First-principles data

r2SCAN+rVV10//rev-vdW-DF2 predicts that NH2* on PhEt-covered Mo(110) (1.7 PhEt nm⁻²) (1.75 nm² cell, PhEt: ethylbenzene) (remark: the same calculation in rev-vdW-DF2 missed its lab check on clean surfaces; the search may have missed a lower arrangement of the layer; the clean surface's cell may differ in width) has a change in adsorption energy from the clean surface (positive if weaker) of 0.12 eV.
RPBE//rev-vdW-DF2 gives NH2 adsorbed on Ru(0001) precovered with 1.3 dmpd per nm² (1.59 nm² cell, dmpd: 2,4-dimethylpentadienyl) (remark: the same calculation in rev-vdW-DF2 missed its lab check on clean surfaces; the clean surface's cell may differ in width) a change in adsorption energy from the clean surface (positive if weaker) of 0.12 eV.
optB88-vdW//rev-vdW-DF2 predicts that CH2CH on CH3C-precovered Ir(111) (3.9 CH3C/nm²) (1.03 nm² surface supercell) (remark: the same calculation in rev-vdW-DF2 missed its lab check on clean surfaces; an adsorbed state may be short-lived) has a change in adsorption energy from the clean surface (positive if weaker) of 0.22 eV.
optB88-vdW//rev-vdW-DF2 predicts that Al(CH3CH(CH2)CH3)3 adsorbed on Al/Ni-terminated NiAl(110) precovered with 1.8 (Cp) per nm² (1.64 nm² surface supercell) (remark: the same calculation in rev-vdW-DF2 missed its lab check on clean surfaces; an adsorbed state may be short-lived; it binds differently on the clean surface) has a change in adsorption energy from the clean surface (positive if weaker) of -0.01 eV.
r2SCAN+rVV10//rev-vdW-DF2 gives OH adsorbed on Rh(111) precovered with 1.9 acac per nm² (1.57 nm² cell, acac: acetylacetonate) (remark: the same calculation in rev-vdW-DF2 missed its lab check on clean surfaces; the slab's lower magnetic state isn't used; the clean surface's cell may differ in width) a change in adsorption energy from the clean surface (positive if weaker) of -0.11 eV.